DFT results

compound & system & functional & remark & result \\
\hline
an O vacancy with added H near the interface of Al2O3 on GaN(0001) & 1.1 Å into the amorphous Al2O3 from interface 1, the Ga face, (0001), of GaN against Al2O3 & HSE06 & one site in one model; the passivant doesn't stay bonded at the defect; includes a wider rearrangement of the stack; this method missed its lab check & transition level above valence band of GaN (+3/+1) 1.33 eV \\
near-interface V_N–H defect in the SiO2/GaN(1-100) stack & 0.5 Å from interface 1 on the GaN side & TASK & one site in one model; the passivant doesn't stay bonded at the defect; includes a wider rearrangement of the stack; its depth differs with its charge; the same calculation in HSE06 missed its lab check & transition level above valence band of GaN (+4/+2) 0.37 eV \\
V_N near the Si3N4/GaN interface on the polar faces of GaN & depth 1.2 Å in a-Si3N4 from interface 1 with the Ga face (0001) of GaN & HISS & one site in one model; the same calculation in HSE06 missed its lab check & transition level above valence band of GaN (+3/+1) 1.26 eV; transition level above valence band of GaN (+1/0) 3.15 eV; transition level above valence band of GaN (0/-1) 3.35 eV \\
an Al vacancy near the interface of pseudomorphic Al0.25Ga0.75N on GaN(0001) & 4.2 Å into the Al0.25Ga0.75N from interface 1, the Ga face, (0001), of GaN against Al0.25Ga0.75N, at a site bonded to 4 N & HISS & one site in one model; the same calculation in HSE06 missed its lab check & transition level above valence band of GaN (0/-1) 1.71 eV; transition level above valence band of GaN (-1/-2) 2.25 eV; transition level above valence band of GaN (-2/-3) 2.61 eV \\